First-principles data

| Compound | System | Method | Remark | Result |
|---|---|---|---|---|
| gas-phase dissociative ionization e⁻ + TiF4(SMe2) → TiF3(SMe2) + F⁺ + 2 e⁻ | - | B2GP-PLYP-D3(BJ)//ωB97X-D3(BJ) | not checked against measurements | thermodynamic energy threshold E_thr at 0 K 22.79 eV |
| amorphous InGaZnO4 with 6.9 OH per nm² | reaction O-H* + HfCl4 → O-HfCl3* + HCl at a full inhibitor layer of butanethiol (bound by BuSH + OH* → C4H9S* + H2O; 5.2 per nm²), less one molecule per cell,, 1.16 nm² cell | HSE06-D3(BJ)//r²SCAN+rVV10 | not checked against measurements; one patch of a glass that a learned potential made; the separated products may be too high; the slab has a lower form | energy of the separated products relative to the separated reactants -0.42 eV |